Calculated properties

formula  symmetry  system  functional  remark  result
tetragonal BaSrZr2O6  I-42m, #121  Ta_Zr, substituted fraction x = 1/8  DFT-PBEsol  doubtful  net spin moment of the cell 0.252 μB; largest spin moment on one atom 0.029 μB
MgO  -  V_Mg (q = 0), 54 atoms per supercell  PBEsol+D3(BJ)  -  net spin moment of the cell 1.908 μB; largest spin moment on one atom 0.156 μB
KO3Cl phase II  R3m  Sr substituting for K, 1 in 7  DFT-PBEsol  doubtful  net spin moment of the cell 0.998 μB
WMoSe3Te  P3m1  neutral W-on-Te antisite (next to 3 Mo), 36-atom cell  DFT-PBE  doubtful: the moment doesn't fit the electron count, so bands are partly filled on this k-mesh  net spin moment of the cell 1.25 μB; largest spin moment on one atom 0.745 μB